{"compound": "O3≡Si• dangling bond near the SiO2/Si0.75Ge0.25(110) interface, with the Si0.75Ge0.25 pseudomorphically strained to Si", "system": "4.3 Å into the amorphous SiO2 from interface 2, total charge 0, reaction: Si• + NH3 → Si-NH2 + H", "method": "r²SCAN+rVV10", "remark": "one path at one site in one model; the bonds that change differ from those named; an end point may not be fully relaxed; the products have a lower arrangement; not checked against measurements", "energy of the final state with respect to the neutral dangling bond plus free NH3 [eV]": -0.41}
{"compound": "Si dangling bond (three Si back bonds) near the interface of HfO2/SiO2/Si(001)", "system": "0.6 Å into the Si from interface 4, the lower (001) face of Si against SiO2, total charge 0, reaction: Si• + NH3 → Si-NH2 + H", "method": "HISS", "remark": "one path at one site in one model; the bonds that change differ from those named; the released atom ends up bonded, not free; the products have a lower arrangement; not checked against measurements", "energy of the final state with respect to the neutral dangling bond plus free NH3 [eV]": 1.16}
{"compound": "undercoordinated Si atom with three O neighbours near the interface in model 3 of SiO2 on Si(001)", "system": "3.6 Å into the amorphous SiO2 from interface 2, total charge 0, reaction: Si• + NH3 → Si-NH2 + H", "method": "HSE06", "remark": "one path at one site in one model; the bonds that change differ from those named; the products have a lower arrangement; not checked against measurements", "energy of the final state with respect to the neutral dangling bond plus free NH3 [eV]": -0.05}